First-principles data

SnTa2Se4 in R-3m by optB86b-vdW → ΔHf -0.72 eV/atom
potassium sodium oxide K₂Na₂O in P6₃/mmc, spin-paired calculation by DFT (r2SCAN) → ΔHf -0.40 eV/atom
FeO in Ama2 by r2SCAN+U → ΔHf -1.40 eV/atom [experiment: FeO (Fm-3m): formation enthalpy -272 kJ/mol]
silver mercury phosphide Ag₄HgP₁₂ in P2₁/c by DFT (r2SCAN) → ΔHf -0.03 eV/atom
Zn₂Ge₂Sb₃As in C2 by DFT (r2SCAN) → ΔHf -0.09 eV/atom
sodium magnesium silicide Na₂MgSi in P6₃/mmc by r2SCAN+rVV10 → ΔHf -0.09 eV/atom
full-Heusler Ba₂AuSb by r2SCAN+rVV10 → ΔHf -1.11 eV/atom
potassium zinc gallium phosphide KZnGa₃P₄ in P3m1 by DFT (r2SCAN) → ΔHf -0.51 eV/atom
magnesium nickel oxide Mg₄NiO₅ in P6₃/mmc by r2SCAN+U → ΔHf -2.65 eV/atom
Ba2Pd in P42/mnm by DFT (PBEsol) → ΔHf -0.40 eV/atom
AgTaSi2O7 in P4bm by DFT (r2SCAN) → ΔHf -2.64 eV/atom
Ca4TlPb3 in Im-3m by DFT (r2SCAN) → ΔHf -0.62 eV/atom